Computed values

Ta4Nb3 in P6/mmm by PET-MAD-S 1.6 (machine-learned potential) → formation energy 0.1 eV/atom
YPdAu4 in F-43m by SCAN → density of states within about 0.2 eV of the Fermi level 0.525 states/eV per atom